According to r²SCAN, K3Pu(BO3)2 (C2/m) has a distance to the next valence band of its spin of 0.09 eV and a distance to the valence top of the other spin of 2.46 eV. At the r2SCAN+U level, CeTiO3Cl (C2/m) shows a distance to the next valence band of its spin of 0.00 eV and a distance to the valence top of the other spin of 2.87 eV. According to r2SCAN+rVV10, Rb3Ce2InSe6 (rubidium cerium indium selenide) (C2/m) has a distance to the next valence band of its spin of 0.00 eV and a distance to the valence top of the other spin of 1.55 eV. According to r2SCAN+rVV10, Cs2CdNp2Se6 (cesium cadmium neptunium selenide) (C2/m) has a distance to the next valence band of its spin of 0.04 eV. At the r²SCAN level, AgOF (P-1) shows a distance to the next valence band of its spin of 0.01 eV. At the r2SCAN+rVV10 level, Cs4CeY3Se8 (cesium cerium yttrium selenide) (R-3m) shows a distance to the next valence band of its spin of 1.51 eV and a distance to the valence top of the other spin of 1.48 eV. At the r2SCAN+U level, RbMn4(PO4)3 (Pnnm) shows a distance to the next valence band of its spin of 0.00 eV. According to r²SCAN, Cs2Cu2F7 (cesium copper fluoride) (C2/m) has a distance to the next valence band of its spin of 0.00 eV. At the r2SCAN+rVV10 level, Cs3Bi2PuS6 (cesium bismuth plutonium sulfide) (C2/m) shows a distance to the next valence band of its spin of 0.14 eV and a distance to the valence top of the other spin of 1.15 eV. At the r2SCAN+U level, Ca2LaFe2GaO8 (Pm) shows a distance to the next valence band of its spin of 0.00 eV. According to r²SCAN, EuAl4S7 (europium aluminum sulfide) (Pmn21) has a distance to the next valence band of its spin of 0.00 eV and a distance to the valence top of the other spin of 2.33 eV. At the r²SCAN level, BiCu2O2(AsO4) (Pnma) shows a distance to the next valence band of its spin of 0.00 eV.